Computed values

r2SCAN+rVV10, against HSE06's band edges predicts that Si on P's site in PbSnP4N8 [R3m] has an ionisation energy of the defect's deepest level with respect to the closer band edge of 0.86 eV and a dopant acceptor ionization energy E_A − E_V of 0.86 eV. r2SCAN, against HSE06's band edges predicts that P on S's site in MgCdBe2S4 [Pc] has an ionisation energy of the defect's deepest level with respect to the closer band edge of 1.58 eV, an acceptor level above the VBM of 1.58 eV, a classical carrier capture barrier ΔE_b of 3.47 eV and an E_peak of the acceptor emission of 2.16 eV. a hydrogen-like model (on r2SCAN+rVV10's band mass) gives Li on Be's site in CuBe2GaTe4 [I-42m] (remark: a hydrogen-like estimate) an ionisation energy of the defect's deepest level with respect to the closer band edge of 0.05 eV and a dopant acceptor ionization energy E_A − E_V of 0.05 eV. r2SCAN, against HSE06's band edges predicts that an interstitial hydrogen atom (H_{i}) in monoclinic ordered Rb0.5K0.5CuTe [#10] has an ionisation energy of the defect's deepest level with respect to the closer band edge of 0.08 eV and an acceptor level above the VBM of 0.08 eV. r2SCAN+rVV10, against HSE06's band edges predicts that a sodium-on-cadmium substitution (Na_{Cd}) in monoclinic Be3ZnCd4S8 [#7] has an ionisation energy of the defect's deepest level with respect to the closer band edge of 0.47 eV and a dopant acceptor ionization energy E_A − E_V of 0.47 eV. r2SCAN+rVV10, against HSE06's band edges predicts that an arsenic-on-selenium substitution (As_{Se}) in tetragonal Be3CdSe4 [#121] has an ionisation energy of the defect's deepest level with respect to the closer band edge of 1.19 eV, an acceptor level above the VBM of 1.19 eV, a classical carrier capture barrier ΔE_b of 2.54 eV and an E_peak of the acceptor emission of 1.96 eV. r2SCAN+rVV10, against HSE06's band edges predicts that an interstitial hydrogen atom (H_{i}) in orthorhombic PbS (lead(II) sulfide) [#62] has an ionisation energy of the defect's deepest level with respect to the closer band edge of 0.24 eV, a donor ionization energy ΔE_D from the conduction band edge of 0.24 eV, an acceptor level above the VBM of 1.45 eV and a formation energy of H_i⁺ at the VBM of 0.46 eV. r2SCAN+rVV10, against HSE06's band edges predicts that an arsenic-on-selenium substitution (As_{Se}) in monoclinic ordered AgInSe1.5S0.5 [#5] has an ionisation energy of the defect's deepest level with respect to the closer band edge of 0.45 eV, an acceptor level above the VBM of 0.72 eV, a classical carrier capture barrier ΔE_b of 0.47 eV and an E_peak of the acceptor emission of 0.55 eV. r2SCAN+rVV10, against HSE06's band edges gives a fluorine-on-oxygen substitution (F_{O}) in monoclinic P4O6 (phosphorus trioxide) [#11] an ionisation energy of the defect's deepest level with respect to the closer band edge of 2.04 eV, a dopant donor ionization energy E_C − E_D of 2.04 eV and an acceptor level above the VBM of 2.85 eV. r2SCAN+rVV10, against HSE06's band edges gives interstitial H in Mg2Sn2As3P [C2] an ionisation energy of the defect's deepest level with respect to the closer band edge of 0.35 eV, a donor ionization energy ΔE_D from the conduction band edge of 0.35 eV, an acceptor level above the VBM of 1.14 eV and a formation energy of H_i⁺ at the VBM of 0.61 eV. r2SCAN, against HSE06's band edges gives a sodium-on-calcium substitution (Na_{Ca}) in rhombohedral Bi4Ca12K3Se3Br9 [#155] an ionisation energy of the defect's deepest level with respect to the closer band edge of 0.29 eV, an acceptor level above the VBM of 0.29 eV, a classical carrier capture barrier ΔE_b of 1.46 eV and an E_peak of the acceptor emission of 1.59 eV. r2SCAN, against HSE06's band edges gives a chromium-on-yttrium substitution (Cr_{Y}) in monoclinic Bi2Y4O11 [#5] an ionisation energy of the defect's deepest level with respect to the closer band edge of 0.74 eV. a hydrogen-like model (on r2SCAN+rVV10's band mass) predicts that a beryllium-on-aluminum substitution (Be_{Al}) in tetragonal ordered AlSb0.5P0.5 [#122] (remark: a hydrogen-like estimate) has an ionisation energy of the defect's deepest level with respect to the closer band edge of 0.06 eV and an acceptor level above the VBM of 0.06 eV. r2SCAN+rVV10, against HSE06's band edges gives a potassium-on-barium substitution (K_{Ba}) in monoclinic LaBaHOF2 [#11] an ionisation energy of the defect's deepest level with respect to the closer band edge of 2.26 eV, a donor ionization energy ΔE_D from the conduction band edge of 3.02 eV and an acceptor level above the VBM of 2.26 eV. r2SCAN, against HSE06's band edges gives a sodium-on-calcium substitution (Na_{Ca}) in tetragonal garnet calcium metagermanate an ionisation energy of the defect's deepest level with respect to the closer band edge of 1.69 eV and a dopant acceptor ionization energy E_A − E_V of 1.69 eV. r2SCAN, against HSE06's band edges gives a beryllium-on-aluminum substitution (Be_{Al}) in triclinic ordered NaAgGa0.25Al1.75O4 [#1] an ionisation energy of the defect's deepest level with respect to the closer band edge of 1.55 eV and an acceptor level above the VBM of 1.55 eV.